DFT results

crystal; symmetry; system; method; mean atomic volume [A^3/atom]
AlB2; P6/mmm; +0.5% uniaxial strain along [0001]; PBEsol; 9